With r2SCAN+U, we obtain for BiCo3O8 [No. 12] a nearest-neighbour Co–O distance of 1.86 Å and a nearest-neighbour Bi–O distance of 2.15 Å.